{"compound": "wurtzite GaN", "system": "In–F complex (In_{Ga}–F_{i}), charge -1, Cs symmetry, local vibrational mode: the 5th highest of 7 found about its light atoms, in a phonon gap", "method": "r²SCAN", "remark": "further local modes may be missing", "angle of the motion from the c axis (for the defect's F) [degrees]": 90}